Simulation summary

rev-vdW-DF2 run on (101)-oriented alpha-cristobalite SiO2 with 4.9 Q3 Si-OH surface sites per nm², band of the Si-O stretch of OH bonded to Hf and Si (mixed with the torsion of OH bonded to Si; 2 modes per cell) at the reacting site before the step Hf-O-H* + Hf(NMe2)4 → Hf-O-Hf(NMe2)3* + HNMe2 (earlier: HfCl4 binds at O-H and loses Cl as HCl, then H2O replaces the grafted group's Cl with OH, releasing HCl (three times)), 1.6 nm² per periodic cell (remark: not checked against measurements) finished: IR intensity per cell from the dynamic dipole normal to the surface = 41 km/mol